{"compound": "Cu", "space_group": "Fm-3m, cubic", "system": "Ni_Cu + B_i defect complex, 108-site supercell", "method": "r2SCAN", "Ni-B distance (in the most stable configuration found) [Å]": 1.84}